Computed values

Calculations on TaIrAl [P-62m] with SevenNet-0 (machine-learned potential) yield a shear modulus (Hill average) of 34.51 GPa, a Young's modulus (Hill average) of 97.66 GPa, an elastic constant C11 of 242.5 GPa, an elastic constant C12 of 176.1 GPa, an elastic constant C13 of 174.9 GPa and an elastic constant C33 of 202.7 GPa.
Calculations on ordered AlP0.625Sb0.375 [Pm] (+0.75% biaxial strain in the (010) plane) with DFT-HSE06 yield a volume of 23.7 Å³/atom.
Calculations on AlTa [P4/nmm] with DFT-PBEsol yield a density of states within about 0.2 eV of the Fermi level of 0.645 states/eV per atom, a mean Fermi velocity of 4.685 10⁵ m/s, a Drude plasma energy (mean over directions) of 5.040 eV, a Drude plasma energy (in the basal plane) of 5.226 eV, a Drude plasma energy (along c) of 4.646 eV and a resistivity times mean free path, ρλ (mean over directions) of 10.20 10⁻¹⁶ Ω m².
With DFT-r2SCAN, we obtain for fluorite-type In2Au (-0.5% biaxial strain in the (110) plane) a lowest optical phonon at the zone centre (negative if imaginary) of 113.9 cm⁻¹.
Calculations on Li3Sr3P2Sb [P-62m] with vdW-DF2 yield a formation energy of -1.10 eV/atom.
With MACE-MPA-0 (machine-learned potential), we obtain for AlLuIn2S6 [R3] a volume of 21.5 Å³/atom.
Measurements on unstrained Ta2Si (I4/mcm) find a band gap of 0 eV (metallic, no gap). With DFT-r2SCAN, we obtain for Ta2Si [I4/mcm] (+1.5% biaxial strain in the (001) plane) a theoretical band gap of 0.00 eV.
With SG4, we obtain for GaAuLa4 [P4/mmm] a density of states within about 0.2 eV of the Fermi level of 1.036 states/eV per atom.